Simulation summary

Task: estimate the HSE06 result for orthorhombic NiSi (Pmmn, no. 59) (+3.6% shear, axes [010] and [100]).
Answer: calculated band gap 0.00 eV
When unstrained NiSi (Pnma) is measured, the band gap is 0 eV (metallic, no gap).

Q: What does HSE06 give for orthorhombic Pb3Zn2S3Se2 (Imm2, no. 44)?
A: The calculated band gap is 0.60 eV.

Task: estimate the TM result for rhombohedral YLiPo2 (R-3m, no. 166).
Answer: calculated band gap 0.66 eV

Task: estimate the r2SCAN+rVV10 result for trigonal Hf3SSe3Te2 (P3m1, no. 156).
Answer: calculated band gap 0.00 eV